{"formula": "Co2FeNi2", "sg": "Cmmm, No. 65", "xc": "DFT (r2SCAN)", "net magnetic moment μ [Bohr magnetons per atom]": 1.60}